{"compound": "Hf₂MoPd", "space_group": "P4/mmm, No. 123", "method": "DFT (r2SCAN)", "lightness (L*)": 77, "CIE 1976 a* coordinate": -1, "colour coordinate b*": 3, "C*": 4}